DFT results

- gaseous Fe(allyl), name: (allyl)iron: B2GP-PLYP-D3(BJ)//ωB97X-D3(BJ) (remark: not checked against measurements; an electronic state is unsure) VDE of the anion 0.69 eV
- zinc(II) oxide (ZnO), pair made of a zinc vacancy and zinc-site tin, charge +1, spin 1/2, about C1 symmetry, nucleus: Zn with 4 O at 1.94 to 2.00 Å, 2.0 Å from the atom with the most spin: r2SCAN on HSE06 geometries ⁶⁷Zn electric quadrupole coupling e²qQ/h 12.2 MHz, spin density integrated over the atom's Voronoi cell 0.013 electrons
- Cl-for-O substitution in a monoclinic ZrO2(010) stack with TiN(001) electrodes on both sides and 5.5 extra O per nm², 2.1 angstrom from the electrode's outer atomic plane at interface no. 1, bonding partners 1 Ti and 2 Zr, 9.2×10¹³ per square centimetre: r2SCAN meta-GGA (remark: one site in one model) Bader electrons gained by the electrode from the defect 0.38, Cl–Ti bond length, the shortest bond of the Cl atom 2.39 Å, net Bader charge of the Cl atom -0.69 e
- β-Ga2O3 (C2/m) with H on 1.11% of the O sites (6.3×10²⁰ cm⁻³), periodic array of neutral dopants, site beside 3 Ga (1 of them tetrahedral), at the undoped r2SCAN lattice, site symmetry m, no spin-orbit coupling: TASK on r2SCAN geometries (remark: the same calculation in HSE06 missed its lab check; another form is close in energy, and other methods may prefer it) shift of the absorption onset to higher energy on filling the rigid bands of the undoped host with as many electrons 0.781 eV, m*e,opt of the undoped host in the RBA at matched carrier density 0.406 m₀, rigid-band unscreened plasma energy of the pristine host at equal electron density 1.47 eV
- AlMe3 adsorbed on chlorinated α-Al2O3(0001), with 5.1 terminal Cl and 5.1 bridging OH per nm², associative (non-dissociative) adsorption at 0.73 nm⁻²: rev-vdW-DF2//r2SCAN+rVV10 (remark: not checked against measurements; at best metastable, as a reacted form is lower in r2SCAN+rVV10) adsorption energy with respect to half a free trimethylaluminum dimer 0.01 eV
- amorphous InGaZnO4 with a low mass density of 5.53 g cm⁻³, O atom (bonded to 1 In, 1 Ga and 1 Zn; 2.51 Å from the defect) at interstitial H (charge +1; as a hydroxyl; nearest metals Zn at 2.4 Å, Ga at 2.6 Å, Ga at 2.6 Å, In at 3.1 Å and Zn at 3.2 Å): r2SCAN meta-GGA (remark: not checked against measurements; a learned potential made the glass; without the cell's charged background, about 0.2 eV higher per unit of positive charge; with the core hole its sign may differ) initial-state O 1s binding energy relative to the average for oxygen in the defect-free film -0.17 eV, initial-state O 1s core-level shift (CLS) from the same atom's binding energy in the pristine structure 0.08 eV
- SiIN(C(CH3)(NCH(CH3)2))(CH(CH3)2) adsorbed on Si-terminated NiSi2(111): rev-vdW-DF2 shortest N–Si bond length between adsorbate and surface 1.94 Å, shortest Si–Ni bond length between adsorbate and surface 2.25 Å, shortest adsorbate-surface Si-Si bond length 2.28 Å, max. C-C bond length (adsorbate) 1.53 Å, maximum C-N bond length within the adsorbate 1.50 Å, N–Si bond distance in the adsorbate 1.82 Å
- α-cristobalite SiO2(101) with 4.9 single silanols per nm², etch step (*O)3Si(OH) + H2O(g) → (*O)2Si(OH)2 + *OH (H2O breaking the Si-O back bond, with a neighbouring group of the surface as the proton's relay), 1.63 nm² cell: r2SCAN+rVV10 (remark: this method missed its lab check on barriers; a higher saddle may lie on the way; a lower path may exist) activation barrier relative to the adsorbed reactants 2.36 eV, barrier height relative to the separated reactants 1.61 eV, energy barrier for the reverse reaction 1.11 eV
- free-standing (100) slab of antipolar orthorhombic (Pbca) Hf0.5Zr0.5O2 with 5 cation layers, Miller indices referred to a 10.0 × 5.2 × 5.1 Å cell, alternating Hf and Zr planes, clean surface: PBEsol in Quantum ESPRESSO on r2SCAN+rVV10 geometries (remark: not checked against measurements) specific surface energy (mean of both faces) 1.93 J/m^2
- single gas-phase pair of neutral Zn and Pd atoms, spin treatment: unrestricted, state: lowest found: scalar-relativistic r2SCAN (remark: spin-contaminated, so the true ground state's may differ) 2M_S at R = 0.3 Å 0.00
- Si2N2O (Cmc21), Cu migration by the interstitial mechanism, path: the lowest for long-range travel along one line, charge +1: DD-r2SCAN (remark: not checked against measurements) migration energy 0.27 eV, ΔVm (> 0 if the migration barrier rises under compression) 6.6 Å^3, rate of change of the diffusion barrier with equibiaxial tensile strain in the (001) plane -107 meV/%, strain derivative of the migration barrier for uniaxial stress along [100] (tensile strain positive) -2 meV/%
- amorphous Al2SiO5, reaction Si-O + HF → Si-F + H-O of one molecule with one Si-O bond, at one 1.63 Å bond picked as typical, with the attacked Si bonded to 4 O, and the leaving O to 2 Si at an angle of 170° to the bond, before the molecule comes: r2SCAN+rVV10 (remark: a learned potential made the glass) q_Bader(attacked Si) 3.26 e, Bader charge of the leaving oxygen -1.66 e
- non-crystalline In-Ga oxide of metal composition In:Ga = 3:1, In atom (neighbours O at 2.14, 2.19, 2.21, 2.25 and 2.34 Å; nearest metal Ga at 3.04 Å; 2.11 Å from the defect) at an O vacancy (charge +1; the missing O was bonded to 1 In and 2 Ga; nearest metals Ga at 1.7 Å, In at 2.1 Å, Ga at 2.4 Å, Ga at 2.7 Å and Ga at 3.5 Å): HSE06 on r2SCAN geometries (remark: a learned potential made the glass; this form is never the stable one in HSE06) atomic s spin population ρs in the PAW sphere 0.049 electrons, α minus β p-electron population in the atom's PAW sphere 0.039 electrons, d-orbital spin population in the atom's PAW sphere 0.010 electrons
- rutile-type TiO2 with 2 substitutional Al on the Ti sublattice and 1 vacancy on the O sublattice per 16-formula-unit cell, coherent (100) epitaxy on RuO2, most stable of the configurations tested, P1, ideal rutile setting, single-domain state at 0 K, strain held fixed: DFT (PBEsol) (remark: the same calculation in r2SCAN+rVV10 missed its lab check; the rutile cell can't hold a distortion that may lower it; the cell is polar, so this may be a frozen ferroelectric's response; undoped rutile TiO2 comes out much too soft) minimum principal static relative permittivity 54.6, principal static dielectric constant ε2 (ε1 ≤ ε2 ≤ ε3) 88.9, largest principal static dielectric constant 105
- rutile-type TiO2 with 1 substitutional Be on the Ti sublattice and 1 vacancy on the O sublattice per 12-formula-unit cell, lowest-energy config. found, stress = 0, SG P1, ideal rutile axes, a ≤ b: PBEsol on r2SCAN+rVV10 geometries (remark: not checked against measurements) a-axis Born effective charge averaged over the O atoms -2.82 e, average O Born charge Z* parallel to b -2.77 e, average Born effective charge of O along the c axis -3.40 e
- adlayer of tmm on Al-terminated RuAl(100), 1.07 nm² cell, tmm: trimethylenemethane: rev-vdW-DF2 WF at 3.7 per nm² 4.08 eV, Bader net charge per adsorbed species (mean) at 3.7/nm² -1.51 e